r2SCAN+rVV10 predicts that the reaction C4H4N* + H2O → pyrrole + OH* at a full inhibitor layer of pyrrole (bound by pyrrole → C4H4N* + ½ H2; 4.0 per nm²) on pristine Cu(111) (in-plane cell area 1.48 nm²) has a Bader charge on the reacting N atom in the transition state of -1.31 e, a Bader charge on the reacting O atom in the transition state of -1.21 e and a Bader charge on the reacting H atom in the transition state of 0.59 e.
PBEsol gives MgRh6P4 (No. 187) (structure optimized with r2SCAN) an areal ballistic conductance for transport normal to the (0001) plane of 0.331 ×10¹⁵ S/m², an areal ballistic conductance for transport normal to the (10-10) plane of 0.319 ×10¹⁵ S/m², an areal ballistic conductance for transport normal to the (11-20) plane of 0.324 ×10¹⁵ S/m² and an areal ballistic conductance for transport normal to the (10-11) plane of 0.337 ×10¹⁵ S/m².
ωB97X-D3(BJ) gives gaseous AlCl2(NCO)⁺ (doublet, cation of: dichloro(isocyanato)aluminium) an Al(center)–Cl(ligand) distance of 2.023 angstrom, an Al–N distance of 1.892 angstrom, an angle between two Al–Cl bonds of 144 degrees and a Cl–Al–N interatomic angle of 108 degrees.
optB86b-vdW on r2SCAN geometries gives dissolved Ti in hafnium mononitride (No. 225) (chemical potentials bounded by the elemental phases or spontaneous vacancy formation, competing compounds not considered) (remark: not checked against measurements) a Hf-rich equilibrium activation enthalpy of interstitial diffusion, with its most stable site as the zero of energy of 9.99 eV and a N-rich equilibrium activation enthalpy of interstitial diffusion, with its most stable site as the zero of energy of 11.65 eV.
PBEsol on r2SCAN geometries gives slip by 1/6[11-2] on (111) in aluminium arsenide (No. 216) (glide-set plane, p-type with a carrier density of 10×10²⁰ cm^-3) (remark: not checked against measurements) an unstable stacking fault energy γ_usf with relaxation only normal to the slip plane of 988 mJ/m² and a generalized stacking fault energy (GSFE) at the end of the slip path, relaxed only normal to the fault plane of 15.0 mJ/m².
r2SCAN-D4/SMD//B3LYP-D4 with no outer waters predicts that the aqueous conversion of [Co(C2F3O2)(H2O)5]⁺ (octahedral, quartet, ligand bound by 1 carboxyl O) to [Co(C2F3O2)(H2O)4]⁺ (octahedral, quartet, ligand bound by 2 carboxyl O) (balanced by liquid water; ligand, in any protonation state: trifluoroacetate) (remark: not checked against measurements) has a ΔG° at 25 °C of 10.5 kJ/mol.
r2SCAN+rVV10 predicts that tricarbonyl(1,3-cyclohexadiene)ruthenium adsorbed on hydroxylated anatase TiO2(001), with 4.7 terminal OH per nm² (adsorbed without dissociation, 0.78/nm²) (remark: the real surface's reconstruction is left out) has a net atoms-in-molecules (Bader) charge on the adsorbate of 0.00 e and a ΔE_vac on adsorption of -0.27 eV.
HSE06 on r2SCAN geometries gives an In atom (bonded to 6 O at 2.06 to 2.25 Å) in amorphous oxide with a metal composition of In:Ga:Zn = 2:1:1 (undefected host, quenched structure no. 6) (remark: such values missed their lab check, which had only other elements; a learned potential made the glass) a ¹¹⁵In NMR quadrupolar coupling parameter C_Q of -272 MHz.
r2SCAN with HSE06 band edges predicts that an interstitial boron atom (B_i) in ordered Sc0.125Al0.875N (No. 8) (chemically ordered alloy) (remark: a lower state may be missing; a charge may not be stable; an unsure finite-size correction; the host's gap may be too narrow) has a (-2/-3) level relative to the valence band maximum of 5.12 eV and a (-2/-3) level's depth below the conduction band minimum of 0.23 eV.
optB88-vdW//rev-vdW-DF2 gives adsorbed CH3NH2 on the silicon-terminated (210) surface of HfSi (indexed with b < c < a) (remark: the same calculation in rev-vdW-DF2 missed its lab check) an E_ads (negative if bound) of -1.52 eV and an energy of formation from CH4(g), NH3(g) and H2(g) of -0.49 eV.
HSE06 on r2SCAN geometries predicts that a Ga atom (bonded to 5 O; 2.62 Å from the defect) at interstitial H (charge -1; as a hydroxyl; nearest metals Ga at 2.6 Å, Ga at 2.6 Å, Ga at 2.8 Å, Ga at 2.8 Å and Ga at 2.9 Å) in amorphous Ga2O3 (remark: such values missed their lab check; a learned potential made the glass; metals trap two of the electrons, and in HSE06 such forms are almost never as stable as charge +1) has a ⁷¹Ga quadrupolar coupling constant C_Q of -17.8 MHz.
PBE0-D3(BJ)//ωB97X-D3(BJ) predicts that the SF5 + Cl⁻ channel of DEA to gaseous SF5Cl (remark: not checked against measurements) has a thermodynamic threshold (T = 0 K) of -1.14 eV.